DFT results

crystal  symmetry  system  theory  result
Al$_{2}$Cu  -  (110) film, about 8 Å thick, with Ru for the outermost Al  DFT (PBE)  average distance from each atom to its closest neighbor 2.438 Å; distance between the outermost atomic planes 6.823 Å; nearest-neighbour separation between a substitutional atom and the host film 2.538 Å
WSTe  R3m  sheet, 3 layers  PBE+D3(BJ)  average distance from each atom to its closest neighbor 2.524 Å; distance between the outermost atomic planes 16.25 Å; average spacing between neighboring layers 6.423 Å